Simulation summary

Calculations on a surface Ti atom (bonded to 5 N, and to Cl of the adsorbate; 0.1 Å above the adsorbate-free surface's top heavy atom) beside adsorbed atomic Cl on bare TiN(100) (coverage 0.86 per nm²) with r2SCAN ΔSCF on r2SCAN+rVV10 geometries (remark: its lab check passed, but had no case like this) yield a titanium 2p3/2 core-electron binding energy shift (ΔCEBE) from the same level in the substrate of 0.53 eV, an initial-state part of BE(Ti 2p3/2) − BE(substrate Ti 2p3/2) of 0.63 eV and a core-hole screening contribution to the Ti 2p3/2 BE shift relative to the substrate signal of -0.10 eV.